## Cd2TeSe (P-4m2)
r²SCAN+rVV10 results
mean Bader charge (Cd): 0.71 e
mean Bader charge (Te): -0.61 e
mean Bader charge (Se): -0.81 e